{"formula": "Au₂Ga₂Se₃Te", "sg": "P3m1, trigonal", "xc": "PBE+D3(BJ)", "E_f [eV atom⁻¹]": -0.06}